Computed values

According to rev-vdW-DF2//r2SCAN+rVV10, the reaction OH* + CF3C2H4SH → C3H4F3S* + H2O on amorphous Al2O3 film surface with an areal OH density of 7.2/nm² (cell footprint 1.11 nm²) (remark: r2SCAN+rVV10 missed its lab check on barriers; a lower path may exist; one patch of a glass that a learned potential made; the slab has a lower form) has an activation barrier (from the adsorbed state) of 0.88 eV and a transition-state energy (relative to the separated reactants) of 0.03 eV. According to transition-state theory on r2SCAN+rVV10, the etch step *Al + *OH + HF(g) → *Al-F + H2O(g) (HF turning OH into H2O) on AlN(0001), with OH on three in four of the top Al atoms and H2O on the rest (1.00 nm² cell) (remark: not checked against measurements; other bonds change too; the polar slab has an unscreened field; the surface is metastable, as it has a lower form) has a log10 of the rate constant of crossing the barrier in s⁻¹ (from the adsorbed state, 25 °C) of 2.3, a log10 of the rate constant of crossing the barrier in s⁻¹ (from the adsorbed state, 250 °C) of 6.5 and a log10 of the rate constant of crossing the barrier in s⁻¹ (from the adsorbed state, 600 °C) of 8.8.